According to PET-MAD-S 1.6 (machine-learned potential), Pb at the Zn position (Pb(Zn)) in zinc molybdate (ZnMoO4) in No. 13 (1 of 8 replaced) has a substitutional energy of 1.61 eV.
According to r2SCAN, K at the Na position (K(Na)) in Na2B2Se7 in No. 2 (1 of 8 replaced) has a substitutional energy of -0.52 eV.
According to SevenNet-l3i5 (machine-learned potential), Pd substituting for Al (6-fold site) in delta-Al3Ni2 in P-3m1 (1 in 18) has a substitutional energy of 0.77 eV.
At the HSE06 level, Sn substituting for Co in Co3Si in P63/mmc (1 in 18) shows a substitutional energy of 1.00 eV.
At the PBEsol level, Si at the In position (Si(In)) in InAgYCa in No. 216 (1 of 8 replaced) shows a substitutional energy of -0.31 eV.
At the r2SCAN level, Pt at the Co position (Pt(Co)) (site 1 of 2) in Co3Fe5B8 in No. 8 (1 of 6 replaced) (remark: doubtful) shows a substitutional energy of 1.03 eV.
According to WC, Te at the Cl position (Te(Cl)) (2-fold site) in NbCl3I in No. 12 (1 of 18 replaced) (remark: doubtful: it includes the strain energy of another functional's geometry) has a substitutional energy of 2.31 eV.
At the r²SCAN+rVV10 level, Fe at the Ni position (Fe(Ni)) (next to 6 Co, 4 Cr and 2 Ni) in Ni3Co3Cr2 in No. 47 (1 of 12 replaced) (remark: doubtful: it includes the strain energy of another functional's geometry) shows a substitutional energy of 0.66 eV.
According to PBEsol, Li at the Si position (Li(Si)) in Hf5Si3 in No. 193 (1 of 12 replaced) has a substitutional energy of 3.37 eV.
At the LDA level, Sn at the C position (Sn(C)) in Si4CGe3 in No. 25 (1 of 4 replaced) (remark: doubtful: it includes the strain energy of another functional's geometry) shows a substitutional energy of -0.65 eV.
At the PBEsol level, K at the Lu position (K(Lu)) in scheelite-type lutetium orthovanadate (1 of 8 replaced) shows a substitutional energy of 9.32 eV.
According to vdW-DF2, W at the Sc position (W(Sc)) (next to 2 As and 3 S) in Sc8As4S3 in No. 12 (1 of 16 replaced) (remark: doubtful: it includes the strain energy of another functional's geometry) has a substitutional energy of 4.77 eV.
According to HSE06, La substituting for Ba in BaRh2Zn2 in I4/mmm (1 in 5) has a substitutional energy of -1.46 eV.
At the PBEsol level, W at the Nb position (W(Nb)) in NbTa2CrC4 in No. 160 (1 of 4 replaced) shows a substitutional energy of 1.45 eV.
At the BEEF-vdW level, Si at the Co position (Si(Co)) in gamma′-Co3Ta (1 of 24 replaced) shows a substitutional energy of -0.93 eV.
According to r²SCAN+D3(BJ)-ATM, Ga at the Si position (Ga(Si)) (12-fold site) in Ti10Si7 in No. 162 (1 of 14 replaced) has a substitutional energy of 0.84 eV.
According to PBEsol, In at the Sb position (In(Sb)) in BaSbAs2 in No. 12 (1 of 8 replaced) has a substitutional energy of 0.42 eV.
According to rVV10, Te at the Se position (Te(Se)) in ordered ZrS1.5Se0.5 in No. 12 (1 of 6 replaced) has a substitutional energy of 0.82 eV.
At the HSE06+D3(BJ) level, P at the Se position (P(Se)) in 2H-niobium diselenide (1 of 36 replaced) (remark: doubtful: the cells may differ in a second way, such as a distortion that only some of them made, so their differences needn't come from the stated change) shows a substitutional energy of 0.56 eV.
According to r²SCAN+D3(BJ), N substituting for O (site 5 of 8) in MgCdZn6O8 in Pm (1 in 16) has a substitutional energy of 4.95 eV.
At the PET-MAD-S 1.6 (machine-learned potential) level, Ge at the Sb position (Ge(Sb)) (site 1 of 3) in ordered In0.875Al0.125As0.625Sb0.375 in No. 6 (1 of 6 replaced) shows a substitutional energy of 0.93 eV.
According to HSE06, Na at the Ti position (Na(Ti)) (site 2 of 2) in D024 Pt3Ti (1 of 8 replaced) has a substitutional energy of 3.01 eV.
According to PBEsol, Ni at the Cu position (Ni(Cu)) in Cu2Ti4O in No. 227 (1 of 8 replaced) has a substitutional energy of -0.66 eV.
According to PET-OMAD-S (machine-learned potential), Bi at the Hg position (Bi(Hg)) (next to 4 Te) in Zn5Hg2Se2Te5 in No. 1 (1 of 4 replaced) has a substitutional energy of 0.89 eV.
At the LDA level, C at the N position (C(N)) in AlGaNSb in No. 9 (1 of 8 replaced) (remark: doubtful: it includes the strain energy of another functional's geometry) shows a substitutional energy of 2.93 eV.
According to PBEsol, Si at the C position (Si(C)) (site 4 of 4) in VTa7C8 in No. 2 (1 of 16 replaced) has a substitutional energy of 2.45 eV.
According to PBEsol, Ir at the Rh position (Ir(Rh)) in NiRh2Sc in No. 123 (1 of 16 replaced) has a substitutional energy of 0.00 eV.
According to PBEsol, In at the Zn position (In(Zn)) in ZnPd7Sb2As2 in No. 12 (1 of 4 replaced) has a substitutional energy of -0.56 eV.
At the r²SCAN+D3(BJ) level, P at the Se position (P(Se)) (site 3 of 7) in ordered ZrPtS0.5Se3.5 in No. 156 (1 of 21 replaced) shows a substitutional energy of 1.85 eV.
At the PET-OMat-S (machine-learned potential) level, Al at the Ga position (Al(Ga)) (site 5 of 6) in Ga6InP2As5 in No. 44 (1 of 12 replaced) shows a substitutional energy of -0.35 eV.
At the r2SCAN level, Fe at the Ir position (Fe(Ir)) (site 1 of 3) in RhIr4La2Ge3 in No. 21 (1 of 12 replaced) shows a substitutional energy of 1.78 eV.
According to r2SCAN, Zn at the Au position (Zn(Au)) in AuPt6Rh in No. 123 (1 of 4 replaced) has a substitutional energy of -1.68 eV.